Computed values

Calculations on a (01-15) slab of Sn$_{2}$Pd$_{3}$S$_{2}$ in No. 166 with r2SCAN+rVV10 yield a work function of 4.8 eV.

With r2SCAN+DMFT at 600 K, we obtain for Magnéli phase Ti$_{6}$O$_{11}$ a share of one kind of magnetic ion in the states at the poorer edge of the gap by DMFT of 46 %.

With AFQMC on cohesion (against r2SCAN+rVV10), we obtain for TeSeO$_{4}$ in No. 9 a correction by AFQMC to the cohesive energy of -0.17 eV per atom.

Calculations on HfFeNS$_{2}$ in No. 166 with r2SCAN+rVV10 yield a computed least direct gap of 0.38 eV.

With r2SCAN, we obtain for SnGa$_{2}$Fe in No. 81 a formation energy of 0.0 eV/atom.

Calculations on Sc$_{3}$MgGeN$_{5}$ in No. 10 with r2SCAN yield a density of 4.35 g/cm³, an energy above competing phases of 79 meV/atom and a cohesive energy of 5.68 eV/atom.

With r2SCAN, we obtain for RuGa$_{7}$O$_{7}$ in No. 14 (spin-unpolarized) a formation energy of -1.7 eV/atom.

Calculations on Ti4Mn2C in Fd-3m with r2SCAN yield a largest atomic moment of 2.94 μB, a magnetisation of 0.28 T, a size of the spin polarisation at Fermi level of 13 % and a lead of parallel spins over the best other order of 97 meV per magnetic atom.

Calculations on FeGeF$_{7}$ in No. 20 with r2SCAN+U+rVV10 yield a largest atomic moment of 4.08 μB, a magnetisation of 0.00 T and a lead of parallel spins over the best other order of -85 meV per magnetic atom.

With r2SCAN+rVV10, we obtain for AlSbO$_{3}$S in No. 2 a formation energy of -2.0 eV/atom.

Calculations on HfSe in No. 194 with r2SCAN+rVV10 yield a shear modulus of 81 GPa and a Young's modulus of 200 GPa.

Calculations on RuBaO$_{4}$ in No. 14 with r2SCAN yield a lead of the best altermagnetic order over the best other of -4.3 meV per magnetic atom.